First-principles data

Calculations on K$_{6}$BiSbS$_{8}$ (space group Cm) with PBE0 (remark: doubtful: it includes the strain energy of another functional's geometry) yield a ΔH$_{mix}$ relative to K$_{3}$SbS$_{4}$ (Cmc21) and K$_{3}$BiS$_{4}$ (Cmc21) of 0.485 meV per atom.
Calculations on the (1 0 0) surface plane of SnPb$_{2}$CGe$_{2}$ (space group I$\bar{4}$m2) (6.2 Å film) with r2SCAN+SOC (remark: doubtful: it includes the strain energy of another functional's geometry) yield a surface energy γ of 0.29 J/m2.
With TPSS, we obtain for Sn$_{2}$SSe$_{3}$ (space group Cm) (remark: doubtful) a m$_{h}$* (harmonic average over directions) of 0.486 mₑ.
Calculations on the neutral V$_{N}$ defect (next to 4 Ga) in GaAlN$_{2}$ (space group P3m1) (32-atom cell) with PBE yield an average outward displacement of the defect's nearest neighbors of -0.065 angstrom and a largest displacement of a host atom of 0.081 angstrom.
With HSE06, we obtain for the (0 0 1) surface plane of wolframite-type zinc tungsten oxide (5.0 Å film) a computed E$_{g}$ of 5.46 eV.
Calculations on a 2D sheet of NbWTe3S with PBEsol yield a formation enthalpy of -0.36 eV/atom.
Calculations on the neutral V$_{Al}$ defect (next to 3 As and 1 P) in Al$_{2}$AsP (space group P3m1) (36-atom cell) with HSE06 yield a computed widest gap in the density of states around E$_{F}$ of 1.228 eV, a computed HOMO-LUMO gap of 0.202 eV, a total spin moment m$_{s}$ of the cell of 3 μ_B and a largest on-site spin moment of 0.294 μ_B.
With PBEsol, we obtain for BST 50/50 (space group I4mm) a highest phonon frequency at q = 0 for the cell used in the calculation of 787.4 cm⁻¹.
With LDA, we obtain for the (1 0 0) surface plane of In$_{2}$GaP$_{3}$ (space group I$\bar{4}$m2) (4.0 Å film) an ionization potential (IP) of 5.52 eV.
With HSE06@PBE, we obtain for a (110)-cut slab of lithium chloride (about 7 Å thick, with Ag for the outermost Li) a computed E$_{g}$ of 3.51 eV.
With PBE, we obtain for the O$_{C}$ defect (site 1 of 2) in Hf$_{5}$C$_{3}$N$_{2}$ (space group C2/m) (1 in 9) a density of states N(E) averaged over approximately E$_{F}$ ± 0.4 eV of 0.229 states/eV per atom.
Calculations on the neutral V$_{N}$ defect (site 1 of 6) in Ga$_{5}$AlN$_{6}$ (space group Cm) (36-atom cell) with PBEsol (remark: doubtful: the moment doesn't fit the electron count, so bands are partly filled on this k-mesh) yield a total spin moment m$_{s}$ of the cell of 0.554 μ_B and a largest on-site spin moment of 0.086 μ_B.
Calculations on the I$_{S}$ defect in CdZnSSe (space group P3m1) (under -1% of biaxial strain in the (0001) plane (on the ordered crystal's own axes), 1 in 9) with PBE+D3 (remark: doubtful: it includes the strain energy of another functional's geometry) yield a substitution energy E$_{sub}$ of 1.71 eV.
With HSEsol, we obtain for a sheet of scacchite (MnCl2) (space group R-3m) (3 layers) (remark: not the ground state) a largest on-site spin moment of 4.555 μ_B.
Calculations on the (0001) surface plane of ilmenite cadmium metastannate (15.0 Å film) with PBEsol yield a surface energy γ of 0.58 J/m2.
Calculations on the (1 1 0) surface plane of HfTaC$_{2}$ (space group P4/mmm) (11.3 Å film) with PBEsol yield a density of states N(E) averaged over approximately E$_{F}$ ± 0.2 eV of 0.312 states/eV per atom.
With PBE+D3(BJ), we obtain for a sheet of In2AlGaSe2Te2 (space group Pm) (2 layers) an average distance from each atom to its closest neighbor of 2.583 angstrom, a z$_{max}$ − z$_{min}$ of the atomic positions of 13.67 angstrom and a mean interlayer d-spacing of 8.404 angstrom.
With r2SCAN, we obtain for the Y$_{La}$ defect (8-fold site) in La$_{5}$Sb$_{3}$ (space group P6$_{3}$/mcm) (1 in 20) a density of states N(E) averaged over approximately E$_{F}$ ± 0.4 eV of 0.935 states/eV per atom.
Calculations on the (0 0 1) surface plane of C11b niobium disilicide (space group I4/mmm) (12.2 Å film) with PBEsol (remark: doubtful: it includes the strain energy of another functional's geometry) yield a surface energy γ of 2.02 J/m2.
With PET-OMat-S (machine-learned potential), we obtain for Al$_{2}$Ga$_{2}$SbAs$_{3}$ (space group Cmm2) a formation enthalpy of -0.32 eV/atom.
With PBE, we obtain for the (1 0 0) surface plane of PdNiSi$_{2}$ (space group Pmn2$_{1}$) (10.2 Å film) a density of states N(E) averaged over approximately E$_{F}$ ± 0.2 eV of 0.394 states/eV per atom.
With vdW-DF-cx, we obtain for Bi substituting for Nb in Ti2NbN3 (space group I4/mmm) (1 in 5) a density of states N(E) averaged over approximately E$_{F}$ ± 0.4 eV of 0.441 states/eV per atom.
With HSE06, we obtain for the Zn$_{Cd}$ defect (site 2 of 2) in CdHgSe$_{2}$ (space group P3m1) (1 in 8) a computed widest gap in the density of states around E$_{F}$ of 0.604 eV and a computed HOMO-LUMO gap of 0.604 eV.
With LDA, we obtain for the Au$_{Cu}$ defect in Cu$_{3}$Sn (space group P6$_{3}$/mmc) (1 in 18) a density of states N(E) averaged over approximately E$_{F}$ ± 0.4 eV of 0.253 states/eV per atom.